amorphous InGaZnO4, In atom (with a share of the trapped electrons; neighbours O at 2.15, 2.20, 2.35 and 2.37 Å; nearest metal Zn at 2.88 Å; 1.84 Å from the defect) at an O vacancy (charge 0; the missing O was bonded to 2 In and 1 Zn; nearest metals Zn at 1.7 Å, In at 1.8 Å, In at 2.2 Å, Zn at 2.7 Å and Zn at 3.1 Å) / HSE06 on r2SCAN geometries (remark: such values missed their lab check, which had only other elements; a learned potential made the glass) / C_Q (e²qQ/h) of ¹¹⁵In: 302 MHz / EFG asymmetry parameter η: 0.68